DFT results

r²SCAN gives FeGa4In4Ru3 (Imm2) (remark: doubtful: it includes the strain energy of another functional's geometry) a ΔH_mix relative to InRuGa (Cmcm) and InFeGa (Cmcm) of 5.896 meV/atom.

r²SCAN gives Fe3Ga4In4Ru (Imm2) (remark: doubtful: it includes the strain energy of another functional's geometry) a ΔH_mix relative to InRuGa (Cmcm) and InFeGa (Cmcm) of 15.73 meV/atom.